DFT results

1. In5P4Sb [R3m]: GGA-PBEsol E_form -0.1 eV atom⁻¹